Simulation summary

LaYO2Te [I4mm], (100) surface, 8.0 Å film; rVV10; IP 3.0 eV
intermetallic CaSc2In3 [P4/mmm]; HSE06; density of states within about 0.4 eV of the Fermi energy 0.496 states/eV per atom
magnesium lead selenide MgPb4Se5 [C2/m]; r²SCAN; m_e* 0.22 mₑ
AgIn3Sb2Te2 [P-4m2], Hg dopant on an In site (Hg(In)) (next to 2 Sb and 2 Te), on 1 of 12 sublattice sites; LDA (remark: doubtful: it includes the strain energy of another functional's geometry); substitution energy E_sub 0.5 eV
intermetallic MgNiSn2 [Cmmm]; r²SCAN; average volume per atom 21 Å^3/atom
As5Sc6Te [C2/m], Ga dopant on a Sc site (Ga(Sc)) (site 2 of 2), on 1 of 18 sublattice sites; r²SCAN; substitution energy E_sub 3.8 eV
yttrium scandium indium nitride YSc3In3N7 [Cm], Sn dopant on an In site (Sn(In)) (site 2 of 3), on 1 of 9 sublattice sites; r²SCAN+D3(BJ); substitution energy E_sub 1.3 eV
intermetallic ScMnNi4 [F-43m], Li dopant on a Ni site (Li(Ni)), on 1 of 16 sublattice sites; HSE06; substitution energy E_sub 0.8 eV
barium bismuth oxide BaBi2O6 [P-31m], (10-11) surface, 3.7 Å thick film; r²SCAN+rVV10; theoretical minimum direct energy gap 1.711 eV; vs measured: bulk BaBi2O6 (P-31m): optical gap = 2.6 eV (diffuse reflectance)
hafnium osmium phosphide HfOsP [P31m], Se dopant on a P site (Se(P)) (next to 6 Hf and 3 Os), on 1 of 9 sublattice sites; r²SCAN; density of states within about 0.4 eV of the Fermi energy 0.411 states/eV per atom
Li2HgHF6 [C2/m], (100) surface, 11.2 Å film; PBEsol; specific surface energy 0.2 J m-2
intermetallic SnPt11Al4 [P4/mmm], middle pair; LDA (remark: doubtful: it includes the strain energy of another functional's geometry); E_int of the pair (< 0 for attraction) 0.620 eV
rubidium lithium gallium fluoride Rb2LiGaF6 [R-3m], Cd dopant on a Ga site (Cd(Ga)) (site 2 of 2), on 1 of 4 sublattice sites; r²SCAN; total spin magnetic moment of the cell 1 Bohr magnetons; maximum site-projected spin moment 0.191 Bohr magnetons
Ge3N8SiSn2 [R3m], neutral vacant Ge site (Va(Ge)), pure-element reservoirs, 28-atom supercell; r²SCAN+D3(BJ) (remark: doubtful: it includes the strain energy of another functional's geometry); defect formation enthalpy ΔH_f 7.0 eV
intermetallic Co3Ga2Al [P4/mmm], (110) surface, 4.0 Å thick film; HSE06; magnetic moment per atom 0.8 μ_B/atom
Cd2HgSeTe2 [P3m1], neutral vacant Cd site (Va(Cd)) (next to 4 Se), 36-atom simulation cell; TM (remark: doubtful: the moment doesn't fit the electron count, so bands are partly filled on this k-mesh); total spin magnetic moment of the cell 0.894 Bohr magnetons; maximum site-projected spin moment 0.101 Bohr magnetons